First-principles data

With r2SCAN, we obtain for interstitial H near the a-SiO2/a-InGaZnO4 interface (model 2) (host a-SiO2, depth from interface 2: 0.4 Å, bonded neighbors: 1 O at q = +1, 1 Zn at q = -1) (remark: one site in one model; one charge is only metastable; its depth differs with its charge; the same calculation in HSE06 missed its lab check) a trap energy ET − EV for the +1/-1 transition, with respect to the a-InGaZnO4 valence band of 2.42 eV.
Calculations on the aqueous oxidation of the Ge-Si bond of GeH2(SiH3)-SiH3 (a cluster model of SiGe) by HO2⁻ (1 further explicit water, etchant at 1 mol/L, multistep oxidation) with DLPNO-CCSD(T)/CBS//B3LYP-D4 plus ωB97M-V/SMD solvation (remark: this method missed its lab check; with so few waters the separated reactants lie too high, so the etchant seems too reactive; ωB97M-V's barriers for Ge and SiGe are far above those from measured etch rates) yield an activation free energy at 25 °C (largest rise from the reactants or any earlier minimum) of 32.0 kJ mol⁻¹ and a log10 of the per-bond transition state theory rate in s⁻¹ at 25 °C in 1 M etchant of 7.2.
With a collision-limit estimate on PBE0-D3(BJ), we obtain for the gas-phase reaction RuI2 → RuI + I (remark: not checked against measurements; spin-orbit coupling is treated only roughly) an upper bound on log10(k∞/s⁻¹) at 200 °C of -13.6, an upper bound on log10(k∞/s⁻¹) at 300 °C of -8.4 and an upper bound on log10(k∞/s⁻¹) at 400 °C of -4.7.
With harmonic transition-state theory on rev-vdW-DF2, we obtain for the reaction Si3H8* → SiH3SiH2* + SiH3* on Si-terminated tetragonal MoSi2(112) precovered with 16.9 Si per nm² (in-plane cell area 1.24 nm²) (remark: this method missed its lab check on clean surfaces' barriers; the layer has a lower arrangement that the search missed; the surface itself rearranges; counts from the reactant's rearranged layer) a log10 of the reactive sticking coefficient at 300 °C of -5.4.
Calculations on the gas-phase reaction V(NHMe)4 → VH(NHMe)3 + HN=CH2 with r2SCAN-D4//PBE0-D3(BJ) (remark: not checked against measurements) yield a ΔH(298 K) of reaction of 215.5 kJ mol⁻¹.
Calculations on the reaction [C2H5O]* + Ru(EtCp)2 → EtCp* + [C2H5O]Ru(EtCp) (Ru(EtCp)2 = bis(ethylcyclopentadienyl)ruthenium) at a full inhibitor layer of ethanol (bound by EtOH → C2H5O* + ½ H2; 5.9 per nm²), less one molecule per cell, on clean molybdenum (110) surface (A = 1.54 nm² per cell) with optB88-vdW//r2SCAN+rVV10 (remark: not checked against measurements; a lower path may exist; from a constrained structure, not a true saddle; the reference layer relaxed to a lower form) yield a ΔE‡ relative to the separated reactants of 3.63 eV and an activation energy from the adsorbed state of 4.44 eV.
With r2SCAN+rVV10, we obtain for the band of the antisymmetric Si-O stretch of O bonded to C and Si (mixed with the skeletal bend at Si bonded to C, two O and Si; one mode per cell) at the reacting site after the step Si-H* + Si(nPr)(OMe)3 → Si-Si(nPr)(OMe)2* + MeOH on H-terminated Si(100)-(2×1) (one H per dimer atom) (in-plane cell area of 1.2 nm²) (remark: not checked against measurements; this method's intensities are noisy on Si and Ge, and weak ones by twofold or more; the product may have lower forms) an integrated IR absorption intensity per cell, polarised along the surface normal of 8.9 km/mol.
Calculations on aqueous [ScCl(H2O)7]²⁺ (square antiprismatic, singlet) with B3LYP-D4/C-PCM with no outer waters yield a harmonic frequency of the highest-energy normal mode of 3830 cm⁻¹.
With r2SCAN, we obtain for the N-for-O substitution with H introduced near the bixbyite In2O3(001)/amorphous Al2O3 heterointerface (7.2 Å from interface 1, on the bixbyite In2O3 side) (remark: one site in one model; not checked against measurements) a passivation energy (negative if exothermic) referenced to molecular H2, for EF at mid-gap in bixbyite In2O3 of -1.86 eV.
With r2SCAN+rVV10, we obtain for an adsorbed tungsten cluster of 6 atoms on clean TaC(100) (most stable flat-lying geometry) a minimum intra-cluster W-W bond length of 2.45 angstrom, a nearest-neighbour distance to surface C of 2.00 angstrom, a cluster charge by Bader (QTAIM) partitioning of 0.84 e, a net spin magnetization of the cluster by Hirshfeld partitioning of 2.6 μ_B and an energy to detach the cluster from the support with its shape held frozen (positive if bound) of 20.68 eV.
Calculations on SnO2 (P42/mnm) with Mo on 4.17% of the Sn sites (1.1×10²¹ cm⁻³) (periodic array of neutral dopants, at the undoped r2SCAN lattice, no spin-orbit coupling) with HSE06 on r2SCAN geometries (remark: not checked against measurements) yield a mean energy of the majority-spin Mo d level in the conduction band (above the valence band edge) of 4.33 eV, a bottom of the majority-spin Mo d level in the conduction band (above the valence band edge) of 4.30 eV, a top of the majority-spin Mo d level in the conduction band (above the valence band edge) of 4.35 eV, a filling of the majority-spin Mo d level in the conduction band of 0.0 % and a share on Mo of the majority-spin Mo d level in the conduction band of 74 %.
Calculations on a defect pair of an interstitial H atom and a F atom occupying an O lattice site in alpha-quartz SiO2 in P3221, No. 154 (defect charge of 0) with r2SCAN (remark: such values missed their lab check) yield an initial-state O 1s core-level binding energy shift relative to the pristine crystal for an atom 1.4 Å from the defect center of -0.24 eV, an initial-state O 1s core-level binding energy shift relative to the pristine crystal for an atom 1.6 Å from the defect center of -0.11 eV, an initial-state O 1s core-level binding energy shift relative to the pristine crystal for an atom 1.7 Å from the defect center of -0.22 eV, an initial-state O 1s core-level binding energy shift relative to the pristine crystal for an atom 3.4 Å from the defect center of -0.02 eV, an initial-state O 1s core-level binding energy shift relative to the pristine crystal for an atom 3.5 Å from the defect center of 0.14 eV and an initial-state O 1s ΔBE referenced to the defect-free host (1 atom, distance to defect center 3.7 Å, algebraic minimum over 2 nonequivalent sites at that distance) of -0.22 eV.
Calculations on interstitial molecular O2 in amorphous indium zinc oxide (In:Zn = 1:1) (at a site beside a void where it rests at charge 0 as a triplet O2 molecule, with O bonded to In at 2.60 Å, and O bonded to Zn at 2.29 Å, Zn at 2.40 Å) with r2SCAN (remark: a learned potential made the glass; not checked against measurements, and a related check on crystals missed; one site in one model; includes a lasting rearrangement of the glass; in a larger cell the conduction band may take its electrons) yield a trap depth Ec − Et (2-/1-) of -0.16 eV.
Calculations on the model's 23 Al atoms bonded to five O in the amorphous Al2O3 in a stack of amorphous Al2O3 on an amorphous InGaZnO4 substrate with PBEsol on HSE06 geometries (remark: atoms' shifts narrowly missed their lab check; one small model of the interface; the frozen core made Al's shifts 12% off in test molecules) yield a mean initial-state Al 2p binding energy shift relative to the average in the amorphous Al2O3 interior of 0.07 eV, a minimum initial-state Al 2p core-level shift relative to the mean line inside the amorphous Al2O3 of -0.77 eV and an Al 2p ΔBE_max (initial state, vs. a-Al2O3 interior mean) of 0.80 eV.
With r2SCAN + T-matrix and Boltzmann transport, we obtain for a substitutional Zr dopant in cubic C in Fd-3m, No. 227 (neutral defects at 1e20 cm⁻³) (remark: this method missed its lab check) a lattice thermal conductivity κL at room temperature in the mass-only approximation for defect scattering of 561 W/m-K and a κL (300 K, defect IFC perturbation only) of 684 W/m-K.
With HISS, we obtain for a dangling bond of Si3≡Si• type near the Si(001)/HfSiO4 interface (0.6 Å into the Si from interface 1, the upper (001) face of Si against HfSiO4, total charge 0, reaction: Si• + H2O → Si-OH + H) (remark: one path at one site in one model; the released atom ends up bonded, not free; an end point may not be fully relaxed; the path dips below its start; the path dips below its end; the reactants have a lower arrangement; the products have a lower arrangement; not checked against measurements) an energy change of the reaction (products minus reactants) of 0.22 eV.
With HSE06-D3(BJ)//r2SCAN+rVV10, we obtain for Ge2H6 adsorbed on Si0.5Ge0.5(100)-(2×1) with the dangling bond of each dimer atom saturated by one Cl (A = 1.22 nm² per cell) (remark: not checked against measurements; a lower, reacted state exists; one random arrangement of the alloy) a molecular ΔE_ads (negative for binding) of -0.33 eV.
Calculations on Si_Co–Co_i defect pair in cubic CoSi2 in Fm-3m, No. 225 (most stable configuration found) with r2SCAN + dilute-defect thermodynamics (remark: not checked against measurements) yield an E_f^eff (300 °C, stoichiometric) of 1.45 eV, an E_f^eff (300 °C, 0.2 at.% excess Co) of 1.76 eV and an E_f^eff (300 °C, 0.2 at.% excess Si) of 1.26 eV.
With r2SCAN+rVV10, we obtain for the reaction O-H* + Ru(EtCp)2 → O-Ru(EtCp)* + EtCpH (Ru(EtCp)2 = bis(ethylcyclopentadienyl)ruthenium) at a full inhibitor layer of butanethiol (bound by BuSH + OH* → C4H9S* + H2O; 2.7 per nm²) on a-TiO2 with a surface OH coverage of 4.1 per nm² (A = 1.46 nm² per cell) (remark: an unconfirmed saddle; one patch of a glass that a learned potential made) a transition-state H–C distance (reacting atoms) of 1.45 angstrom, a transition-state Ru–O distance (reacting atoms) of 2.16 angstrom, a transition-state O–H distance (reacting atoms) of 1.22 angstrom, a smallest of 5 reacting Ru–C interatomic distances at the saddle point of 2.16 angstrom and a longest reacting Ru–C distance at the TS (of 5) of 3.09 angstrom.
With rev-vdW-DF2, we obtain for ZnCl2(ads) → ZnCl(ads) + Cl(ads) on the W(110) surface (remark: this method missed its lab check; no saddle was found on the path; a reactant or product has no intact minimum) an E_max(proposed path) − E(gas-phase reactant) of -2.21 eV.
With PBEsol ΔSCF on r2SCAN+rVV10 geometries, we obtain for a Cl atom (bonded to Si; accepting an H bond from O) of intact adsorbed SiCl4 on monoclinic HfO2(-111) hydroxylated to 2.3 bridged and 2.3 terminal OH groups/nm² (adsorbed at an areal density of 0.76/nm²) (remark: its lab check passed, but had no case like this; at best metastable, as a reacted form is lower) a Cl 2p3/2 BE (vs. E_vac of the adsorbate-free surface, one-point calibration to experiment) of 204.22 eV.
Calculations on a C atom (bonded to 3 H and C; 1.8 Å above the adsorbate-free surface's top heavy atom) of intact adsorbed C2H6 on Ir(111), with a quarter layer of O in fcc hollows (2×2) (coverage 0.98 per nm²) with RPBE ΔSCF on r2SCAN+rVV10 geometries (remark: not checked against measurements) yield a C 1s core-level shift relative to C bonded to 3 H and one C in gas-phase C2H6 after adding the work function of the adsorbate-free surface of -1.68 eV.
Calculations on the exchange reaction TiCl4(g) + Zn(C2H5)2(g) → Ti(C2H5)Cl3(g) + Zn(C2H5)Cl(g) with ωB97M-V on a saddle from the learned potential OrbMol-v2 (remark: not checked against measurements; DFT didn't confirm this saddle) yield an electronic energy of the singlet transition state relative to the separated reactants of -2.2 kJ mol⁻¹.
With DD-r2SCAN, we obtain for an Os atom occupying a Si lattice site in β-Si3N4 (total magnetization (μB): 2 for q = -4, 1 for q = -5, metastable minimum for q = -5) (remark: one charge is never the lowest (negative U); the spin is unsure; an unsure charge correction) a configuration-coordinate difference ΔQ between the q = -4 and q = -5 equilibrium geometries of 3.32 amu^½ Å and a peak atomic displacement for the -4/-5 charge-state pair of 0.44 angstrom.